Calculated properties

compound; symmetry; case; theory; remark; result
low-density a-InGaZnO4 (ρ = 4.75 g/cm³); -; "O atom (neighbours Ga at 1.86 Å (which has 4 O), Zn at 1.91 Å (3 O), Ga at 2.05 Å (5 O); 2.7 Å from the defect) at interstitial H (charge 0; as H on metal; nearest metals Zn at 1.6 Å, Ga at 3.5 Å, Ga at 4.1 Å, Ga at 4.2 Å and In at 4.4 Å)"; LAK on r²SCAN geometries; "a learned potential made the glass; this form is never the stable one in HSE06"; "one-third of the trace of the ¹⁷O hyperfine tensor -55.0 MHz; smallest-magnitude principal component of the oxygen-17 hyperfine interaction -29.0 MHz; principal ¹⁷O hyperfine coupling constant of intermediate magnitude -30.0 MHz; ¹⁷O HFC tensor principal value of greatest magnitude -105 MHz"
methylated a-SiO2 (SiOCH model) with 2.8 Si-CH3 and 1.4 OH per nm²; -; HfI4 adsorbed, supercell area 1.45 nm², p_gas = 10 Pa; transition-state theory on optB88-vdW//r²SCAN+rVV10; "not checked against measurements; one patch of a glass that a learned potential made; the slab may have a lower form"; log10 of the equilibrium site occupancy (fraction of sites) by the intact molecule at 250 °C, neglecting reactions -5.1
CO on O-precovered Mo(110) (10.7 O/nm²); -; in-plane cell area 1.12 nm²; rev-vdW-DF2; the layer has a lower arrangement that the search missed; "nearest surface Mo distance from adsorbate C 2.04 Å; intra-adsorbate C–O bond length 1.16 Å"
ferroelectric LiTaO3; R3c; Zr on Ta's site; HSE; -; "nearest-neighbour Zr–O distance, charge state +3 1.93 Å; Δr(Zr) from the lattice site, q = +3 0.34 Å; nearest-neighbour Zr–O distance, charge state -1 2.01 Å; Δr(Zr) from the lattice site, q = -1 0.00 Å"
amorphous HfO2 with 6.7 OH per 100 Å² of surface; -; reaction O-H* + HfCp2Cl2 → O-Hf(C5H5)Cl2* + CpH (HfCp2Cl2 = dichlorobis(cyclopentadienyl)hafnium), supercell area 1.19 nm², p_gas = 10 Pa; transition-state theory on HSE06-D3(BJ)//r²SCAN+rVV10; "r2SCAN+rVV10 missed its lab check on sticking probabilities; one patch of a glass that a learned potential made; with estimated vibrations"; "log10 of the net turnover frequency in s⁻¹ at 150 °C, neglecting competing reactions 1.2; log10 of the net turnover frequency in s⁻¹ at 250 °C, neglecting competing reactions 3.1; log10 of the net turnover frequency in s⁻¹ at 350 °C, neglecting competing reactions 3.6; log10 of the net turnover frequency in s⁻¹ at 450 °C, neglecting competing reactions 3.0"
reaction RuCp2(g) + 25/3 O3(g) → Ru(s) + 10 CO2(g) + 5 H2O(g); -; -; CCSD(T) with measured sublimation enthalpies; -; Δ_rH(298 K) -68.35 eV
Si-I; -; ruthenium interstitial defect, charge 0, spin 1, about Td symmetry, nucleus: Si with 4 Si at 2.36 Å, 6.08 Å from the atom with the most spin, mean of 24 alike; HSE; the isotropic part lacks core polarization; "²⁹Si HFC A_xx (principal value of smallest magnitude) -0.49 MHz; ²⁹Si principal hyperfine coupling constant (intermediate in magnitude) -0.52 MHz; ²⁹Si HF tensor principal value A_ii (largest in magnitude) -1.30 MHz"
monoclinic ZrO2; -; zirconium-site arsenic, charge 0, spin 1/2, about C1 symmetry, nucleus: O with 3 Zr at 2.10 to 2.18 Å, 2.62 Å from the atom with the most spin; r²SCAN on HSE06 geometries; this charge is never the stable one; "oxygen-17 quadrupole coupling constant (QCC) -0.84 MHz; site spin magnetisation (Voronoi-cell integration) 0.089 electrons"